First-principles data

rhombohedral AlBiO3 (space group R3c), p = 2.5 GPa, P1 before relaxation by r2SCAN+D4 (remark: doubtful: it includes the strain energy of another functional's geometry) => ΔH relative to R3c -0.020 meV per atom